First-principles data

At the a mean-field microkinetic model on r2SCAN+rVV10//rev-vdW-DF2 (worse than guessing on published processes) level, Ru deposition on an Ru(0001) substrate by thermal ALD with sequential exposures to RuH2(PF3)4 and then HCOOH (doses: 10 Pa for 2 s then 100 Pa for 10 s, with 5 s purges) (remark: this model missed its lab check; unlimited, CVD-like growth from an endless supply of gas, with solid Ru2P favoured; the precursor alone deposits more if its residues can form a compound; may be a numerical spike) shows a net areal density of Ru atoms added per cycle at 300 °C of 0.22 atoms/nm².